Q: What does ωB97M-V/SMD//B3LYP-D4 with no outer waters give for [WO4]²⁻ dissolved in water (tetrahedral geometry, singlet state)?
A: The Wiberg bond order from W to oxo is 1.31.